First-principles data

We ran r²SCAN+SOC on CoIr2Sr2 in Immm and found that its Co orbital moment for magnetization along [1 0.06 0] is 0.069 μB.
We ran HSE06 on IrLaO6Sr in P-31c and found that its calculated band gap is 0.85 eV.
When AlF6Sr in Fm-3m is calculated with r2SCAN, the spin-wave stiffness is 263 meV Å² and the exchange stiffness constant is 0.71 pJ/m.
When AuGd2Rh in Amm2 is calculated with r2SCAN, the Vzz(Au) is 15.9 ×10²¹ V/m², the ηQ(Au) is 0.64, the magnitude of e²qQ/h at the Au site is 211 MHz and the highest-frequency Au NQR line is 112 MHz.
We ran r2SCAN on Au2IrSr6 in Pnnm and found that its magnitude of e²qQ/h at the Au site is 53.2 MHz and its highest-frequency Au NQR line is 26.8 MHz.
When holes in Sr3Be2O5 in P21/c is calculated with HSE06+SOC, the (S²σ/τ)_max at T = 900 K is 16 ×10¹⁰ W/(m K² s).
When orthorhombic FeTe2 is calculated with HSE06+SOC, the intrinsic carrier density at 600 K is 2.9e+15 cm⁻³ and the intrinsic carrier density at 900 K is 2.3e+17 cm⁻³.
When recoil-free γ-ray resonance absorption by gold-197 in Au2Cu2Zn7 in C2/m is calculated with r2SCAN, the quadrupole splitting ΔEQ of Au is 1.37 mm/s, the Vzz(Au) is 12.8 ×10²¹ V/m² and the ηQ(Au) is 0.12.
When YPtZn2 in Cmcm is calculated with r2SCAN, the Vzz(Pt) is 20.1 ×10²¹ V/m² and the ηQ(Pt) is 0.43.
When Cl_i at the WSi2(110)/Si(111) interface (1.95×10¹⁴ per cm²) is calculated with r2SCAN (remark: another sort of site lies lower; the contact is strongly strained; a lone dopant may differ; an idealized interface; this method failed its lab check), the energy of the interstitial configuration in the interior of silicon, measured from the primary interface site is 2.08 eV, the ΔE (substituting for Si in Si atomic layer 2, relative to the main interface site) is -0.70 eV, the relative energy of the interface interstitial (main interface site as zero) is 0.00 eV, the E_rel of an interstitial in the WSi2 interior vs. the main interface site is 9.38 eV and the energy at the Si site in bulk WSi2 relative to the main interface site is 4.39 eV.
When geikielite (MgTiO3) in R-3 (on the r2SCAN structure) is calculated with G0W0 and the Bethe-Salpeter equation, for the lowest exciton, which may be dark or indirect, the calculated optical band gap is 4.66 eV. Experiment gives it a band gap of 3.7 eV (geikielite).
When Ba2CaSe4Sr in P2/m is calculated with r²SCAN+rVV10 and r²SCAN, the polaronic hole mass is 1.1 m₀.